Calculated properties

* monoclinic Ga$_{2}$In$_{2}$BAs$_{5}$ (Cm), Ge incorporated on the As sublattice (Ge$_{As}$) (site 2 of 5), substituted fraction x = 1/15: r2SCAN+D3(BJ)+SOC (remark: doubtful: it includes the strain energy of another functional's geometry) substitution energy E$_{sub}$ 1.1 eV
* monoclinic Sc$_{5}$AsTe$_{5}$ (C2/m): HSE06 density of electronic states g(E) within roughly 0.4 eV on either side of the Fermi level 0.330 states/eV per atom
* CsPbInBr4Cl2 (C2): PBEsol directionally averaged hole effective mass (harmonic mean) 4.532 mₑ, ΔH$_{mix}$ relative to CsPbInCl$_{6}$ (P312) and CsPbInBr$_{6}$ (P312) -0.625 meV per atom
* orthorhombic PdMg$_{2}$Sr (Cmcm), neutral Sr vacancy (V$_{Sr}$), vs. pure elements, 32 atoms/cell: PBEsol formation energy E$_{f}$ 2.2 eV